Simulation summary

Q: What does PBEsol give for a (001)-oriented body-centered cubic Nb surface (thickness t = 13.2 Å)?
A: The DOS near E_F (about ±0.2 eV) is 1.086 states/eV per atom.

Task: estimate the r2SCAN result for a neutral La-on-Cu antisite in LaCu2Ge2 (I4/mmm) (25-atom cell).
Answer: DOS near E_F (about ±0.4 eV) 0.276 states/eV per atom

Q: What does optB88-vdW give for the (10-10) surface of LiC6 (P6/mmm) (7.5 Å film)?
A: The WF is 5.88 eV.

Task: estimate the PBEsol result for a (100)-oriented HfZrSe4 surface (I-4m2, No. 119) (thickness t = 7.9 Å).
Answer: specific surface energy 0.40 J/m^2

Task: estimate the r2SCAN result for FeNi3B4 (Amm2).
Answer: calculated VBM–CBM gap 0.00 eV

As measured, CdSe (wurtzite, P63mc) has an ionisation energy of 6.62 eV (photothreshold).
Q: What does HSE06+D3(BJ) give for a (10-10) slab of cadmoselite (CdSe) (thickness t = 15.2 Å)?
A: The VBM depth below vacuum is 6.25 eV.

Task: estimate the PBEsol result for a neutral Cd-site vacancy in CdSiH6 (R-3, No. 148) (pure-element reservoirs, 32-atom supercell) (remark: doubtful: it includes the strain energy of another functional's geometry).
Answer: defect formation enthalpy ΔH_f 1.65 eV

Task: estimate the PBE+D3 result for a (111)-oriented vacancy-ordered double perovskite Cs2SnCl6 surface (thickness t = 6.0 Å).
Answer: specific surface energy 0.17 J/m^2

Experimentally, bulk ZnO (wurtzite, P63mc) has a band gap of 3.37 eV (bulk).
Q: What does HSE06@PBE give for a (10-10)-oriented wurtzite ZnO surface (P63mc, No. 186) (thickness t = 8.4 Å)?
A: The calculated VBM–CBM gap is 2.71 eV.

Task: estimate the PBE+D3(BJ) result for a free-standing 2D crystal of PbTiCl6 (R3, No. 146) (1 ML).
Answer: formation enthalpy -1.46 eV atom⁻¹

Task: estimate the PBE+D3(BJ) result for Ta2MoWSe8 (Imm2).
Answer: formation enthalpy -0.70 eV atom⁻¹

Task: estimate the r2SCAN result for a (110)-oriented zircon-type HfSiO4 surface (thickness t = 11.7 Å).
Answer: conduction band minimum below the vacuum level 3.21 eV

Q: What does PBEsol give for CaPbHfTiO6 (Pm, No. 6)?
A: The density ρ is 7.273 g/cm3, the average nearest-neighbor distance is 2.017 Å, the lattice parameter along the a axis is 4.168 Å, the b-axis lattice constant is 3.956 Å, the lattice constant c is 7.887 Å and the cell angle beta (conventional cell) is 90.06 deg.

Q: What does LDA give for a neutral Al vacancy in GaAlAsSb (P3m1) (under -2% of biaxial strain in the (0001) plane (on the ordered crystal's own axes), 36-atom cell)?
A: The mean radial shift ⟨Δr⟩ of the defect's first neighbours (negative if inward) is -0.328 Å and the max. displacement of host atoms is 0.456 Å.

In the lab, SiO2 (amorphous) shows an ionisation energy of 9.4 eV.
Q: What does PBEsol give for a (0001)-oriented α-quartz SiO2 surface (P3121, No. 152) (thickness t = 7.3 Å)?
A: The VBM depth below vacuum is 8.50 eV.

Q: What does SevenNet-l3i5 (machine-learned potential) give for In2Ga2AlAs5 (Cm)?
A: The Debye temperature derived from elastic moduli is 262.1 K.